With r²SCAN, we obtain for neutral V_{Ag} in Ba2AgZn4Ga3 (space group P-4m2, tetragonal) (silver-rich environment) a ΔEf without atomic relaxation of 0.64 eV and a change in net magnetic moment of 0.0 μ_B. Calculations on neutral V_{La} in LaNiSi (space group I4_1md, tetragonal) (lanthanum-rich environment) with r²SCAN yield a ΔEf without atomic relaxation of 4.60 eV and a change in net magnetic moment of 0.0 μ_B. Calculations on neutral V_{Bi} in monoclinic BIT (2a site (0.45, 0.25, 0.74), Bi-rich conditions) with r²SCAN yield a ΔEf without atomic relaxation of 8.17 eV and a change in net magnetic moment of 1 μ_B. Calculations on neutral V_{Ir} in Ir2Si (space group Pnma, orthorhombic) (4c site (0.02, 0.25, 0.2), under Ir-rich conditions) with r²SCAN yield a ΔEf without atomic relaxation of 1.21 eV and a change in net magnetic moment of 0.0 μ_B.